According to GGA-PBEsol, TiGe2O6 in P-31m has a lowest optical phonon at the zone centre (negative if imaginary) of 154.1 cm⁻¹.
At the rVV10 level, C₄H₈N₁₀O₈ in P1̄, no. 2 shows a lowest optical phonon at the zone centre (negative if imaginary) of 49.56 cm⁻¹.
At the GGA-PBEsol level, CsPo in P63/mmc shows a lowest optical phonon at the zone centre (negative if imaginary) of 43.97 cm⁻¹.
At the HSE level, CaLuSi₂ (calcium lutetium silicide) in Amm2, no. 38 shows a lowest optical phonon at the zone centre (negative if imaginary) of 137.8 cm⁻¹.